First-principles data

Q: What does vdW-DF2 give for CuAuAgIn (space group P21/m) (2 + 2 superlattice) (remark: doubtful: it includes the strain energy of another functional's geometry)?
A: The formation energy from the elements is 0.20 eV/atom.

Q: What does RPA@r2SCAN give for NbNi2 (space group Immm)?
A: The formation energy from the elements is -0.21 eV/atom.

Q: What does revTPSS give for AuCd-type NbPt (remark: doubtful: it includes the strain energy of another functional's geometry)?
A: The formation energy from the elements is -0.65 eV/atom.

Q: What does r2SCAN meta-GGA give for TiCo2AsP (space group P3m1) (1 + 1 superlattice)?
A: The formation energy from the elements is -0.62 eV/atom.

Task: estimate the SevenNet-l3i5 (machine-learned potential) result for LaRh2Si2N (space group I4/mmm).
Answer: formation energy from the elements -1.09 eV/atom

Task: estimate the SevenNet-0 (machine-learned potential) result for MnCoN2 (space group P-4m2) (2 + 2 superlattice).
Answer: formation energy from the elements -0.15 eV/atom

Task: estimate the PET-MAD-S 1.6 (machine-learned potential) result for CsKAgF5 (space group Pmmm) (3/3 superlattice).
Answer: formation energy from the elements -2.15 eV/atom

Task: estimate the PET-OMat-S (machine-learned potential) result for MoAl5 (space group P6_322).
Answer: formation energy from the elements -0.24 eV/atom

Q: What does DFT (PBEsol) give for Ca4Pt4ZnCd (space group Pmmm) (1/1 superlattice)?
A: The formation energy from the elements is -0.81 eV/atom.

Q: What does r2SCAN meta-GGA give for Ba2HFI2 (space group P2_1/m) (2/2 superlattice)?
A: The formation energy from the elements is -2.41 eV/atom.

Q: What does PET-OMAD-S (machine-learned potential) give for Hg2BiSbAs2 (space group Pm) (1/1 superlattice)?
A: The formation energy from the elements is 0.07 eV/atom.

Q: What does SOGGA give for In3Ga3As2Sb4 (space group C222) (1/1 superlattice) (remark: doubtful: it includes the strain energy of another functional's geometry)?
A: The formation energy from the elements is 0.01 eV/atom.